Calculated properties

r²SCAN run on NbSi2 (P6_222, hexagonal), Ga incorporated on the Nb sublattice (Ga_{Nb}) (remark: not checked against measurements) finished: solution energy (against bulk Ga and bulk Nb) = 4.48 eV
PBEsol on r²SCAN geometries run on Ta4N5 (I4/m, tetragonal), Nb incorporated on the Ta sublattice (Nb_{Ta}), chemical potentials bounded by the elemental phases or spontaneous vacancy formation, competing compounds not considered (remark: not checked against measurements) finished: solution energy (Ta-rich, Nb from bulk Nb) = 0.06 eV, solution energy (N-rich, Nb from bulk Nb) = -2.78 eV